Calculated properties

Formula & System & Method & Length of the defect's shortest N-N bond [Å] & d(N–N), 2nd shortest at the defect [Å] \\
\hline
AlN & Nᵢ-Nᵢ, charge -2, Cs symmetry & HSE06 at r²SCAN's lattice & 1.497 & 1.518 \\